Calculated properties

* CrPSe4, sheet: MS2 ionization potential 5.6 eV
* Zr2HfN3 [P-6m2]: PET-OMAD-S (machine-learned potential) elastic stiffness constant C44 139.3 GPa, Hill-averaged Poisson ratio 0.238, longitudinal wave speed cL in a polycrystal 6.678 km s⁻¹, vt (polycrystal) 3.918 km s⁻¹, Debye temperature derived from elastic moduli 571.2 K
* Au2In2SbAs2P [Pmm2]: PET-OMat-S (machine-learned potential) lowest zone-center optical phonon frequency (negative if imaginary) 27.50 cm^-1
* NbTaLi2S6 [R3]: MACE-MPA-0 (machine-learned potential) elastic stiffness constant C44 13.96 GPa, Hill-averaged Poisson ratio 0.258, longitudinal wave speed cL in a polycrystal 3.863 km s⁻¹, vt (polycrystal) 2.208 km s⁻¹, Debye temperature derived from elastic moduli 269.0 K
* PbCsCl3 [Amm2]: PBE0 computed direct band gap 3.652 eV
* YSc2In2N5 [R-3m], -0.8% biaxial strain in the (0001) plane: DFT (PBEsol) out-of-plane strain ε⊥ for the (0001) orientation 0.431 %
* InGaAsSb [P3m1], (0001) in-plane biaxial strain of +0.75%: DFT (r2SCAN) cell volume per atom 29 Å³/atom
* Ru4WTaTi2 [P4/mmm]: DFT (r2SCAN) formation energy from the elements -0.4 eV/atom
* SnTiCa2O6 [R3m]: DFT (PBE) cell volume per atom 13 Å³/atom
* RhKRbF6 [F-43m], uniaxially strained by +1.5% along [001]: DFT (PBE) computed band gap 0.0 eV
* Ti3HfO8 [C2/m], uniaxially strained by -1.5% along [010]: PET-MAD-S 1.6 (machine-learned potential) energy difference ΔE with respect to the unstrained lattice 2.967 meV/atom, longitudinal stress in uniaxial tension (+) or compression (−) -5.831 GPa
* AlGa2Sc2N5 [I-4m2]: PET-OMAD-S (machine-learned potential) cell volume per atom 12 Å³/atom